L11 NiCu (10-10) surface, 6.4 Å thick / revPBE / vacuum work function: 4.63 eV
GeSiCSn (11-20) surface in R3m, 11.2 Å thick / DFT-PBE / vacuum work function: 4.35 eV
CsMn2P2 in I4/mmm, As-on-P substitution (As_P), x_As = 10% / DFT-PBEsol / density of states N(E) averaged over approximately EF ± 0.4 eV: 0.668 states/eV per atom / DOS spin polarization near EF: -59.48 % / net spin magnetic moment per cell: 17.77 Bohr magnetons / maximum atom-resolved spin moment: 1.818 Bohr magnetons
C15 HfZn2 in Fd-3m, neutral B interstitial, 24-atom cell, Hf-rich / PET-OMat-S (machine-learned potential) / E_form: 1.41 eV